Simulation summary

| Compound | Space group | Case | Theory | Remark | Result |
|---|---|---|---|---|---|
| CrTiNbN3 | P3m1 | ε_biax = -3% in the (0001) plane | PET-OMat-S (machine-learned potential) | - | energy relative to the unstrained cell 21.78 meV/atom; mean in-plane stress, positive in tension -11.87 GPa |
| CuAu-ordered GaAlAs2 | P-4m2 | +1.5% [100] uniaxial strain | MACE-MPA-0 (machine-learned potential) | - | energy relative to the unstrained cell 1.537 meV/atom; uniaxial stress, positive in tension 1.381 GPa |
| boron nitride | P-6m2 | ε_biax = +3% in the (0001) plane | vdW-DF | - | energy relative to the unstrained cell 49.21 meV/atom; mean in-plane stress, positive in tension 25.76 GPa |
| GaAlS3 | Cc | -1.5% biaxial strain in the (001) plane | DFT-PBEsol | - | energy relative to the unstrained cell 2.470 meV/atom; mean in-plane stress, positive in tension -1.172 GPa |
| YLuO3 | R3c | -0.75% [11-20] uniaxial strain | PET-MAD-S 1.6+D3(BJ) (machine-learned potential) | - | energy relative to the unstrained cell 0.432 meV/atom; uniaxial stress, positive in tension -1.346 GPa |
| RuIn3 | P42/mnm | +1.5% [001] uniaxial strain | PET-OMAD-S (machine-learned potential) | - | energy relative to the unstrained cell 1.161 meV/atom; uniaxial stress, positive in tension 1.140 GPa |
| Mn2GaAl2Ge | P4mm | -1.6% biaxial strain in the (001) plane | DFT-PBE | doubtful | energy relative to the unstrained cell 6.061 meV/atom |
| willemite-II trisilicon tetranitride | - | under uniaxial strain of +2.4% in the [001] direction, other dimensions fixed | PET-MAD-S 1.6+D3(BJ) (machine-learned potential) | - | energy relative to the unstrained cell 6.296 meV/atom; uniaxial stress, positive in tension 8.884 GPa |
| TiTaNbC3 | Pm | +4.5% shear deformation between [001] and [100] | SevenNet-l3i5 (machine-learned potential) | - | energy relative to the unstrained cell 15.12 meV/atom; shear stress 9.730 GPa |
| Fe3Pt2Co3 | P-4m2 | -0.5% biaxial strain in the (001) plane | PET-OMat-S (machine-learned potential) | - | energy relative to the unstrained cell 0.445 meV/atom; mean in-plane stress, positive in tension -1.151 GPa |
| Si2GeO6 | C222 | ε_biax = +1.2% in the (100) plane | DFT-PBEsol | - | energy relative to the unstrained cell 1.993 meV/atom; mean in-plane stress, positive in tension 1.926 GPa |
| Ni2Cu3 | C2/m | ε_biax = -3% in the (001) plane | PET-OMAD-S (machine-learned potential) | - | energy relative to the unstrained cell 16.16 meV/atom; mean in-plane stress, positive in tension -8.580 GPa |